Simulation summary

| Formula | System | Functional | Remark | Mean adsorption energy per F atom (F taken from gaseous HF minus ½ H2, negative if exothermic) [eV] |
|---|---|---|---|---|
| F-atom adlayer on RuAl(110) (Al/Ru-terminated) | F coverage of 10.5 atoms/nm² | rev-vdW-DF2 | this method missed its lab check on pure metals; metastable, as a structure with a displaced host atom lies over 1 eV lower | -0.94 |